Computed values

Calculations on ordered In₀.₅Al₀.₂₅Ga₀.₂₅Te (#156) with DFT (LDA) (remark: doubtful: the gap is so narrow that the bands may be inverted) yield an average electron effective mass of 0.26 m₀.
Calculations on ordered Ba₀.₇₅Sr₀.₂₅FI (#107) with DFT-PBE yield an average electron effective mass of 0.57 m₀.
Calculations on Br₂NbSSe (#8) with SCAN (remark: doubtful) yield an average electron effective mass of 1.46 m₀.
Calculations on MoS₄Se₂W₂ (#8) with DFT-PBE (remark: doubtful) yield an average electron effective mass of 0.59 m₀.
With rVV10, we obtain for a sheet of GeMgO₄Sn₂ (#6) (2-layer) an average electron effective mass of 0.47 m₀.
With DFT-PBE, we obtain for O₄SbTa (#52) (remark: doubtful) an average electron effective mass of 1.33 m₀.
Calculations on K8Ag2Au2BiSb3 (Cm) with DFT-r2SCAN yield an average electron effective mass of 0.39 m₀.
Calculations on a sheet of AgCrP₂Se₆ (#5) (1-layer slab) with DFT-PBE yield an average electron effective mass of 0.55 m₀.